First-principles data

Crystal & Space group & System & Theory & Remark & Highest zone-center phonon [cm⁻¹] \\
\hline
L10 AgAu & P4/mmm, no. 123 & +1% (100) biaxial strain & PBE & without LO-TO splitting & 140 \\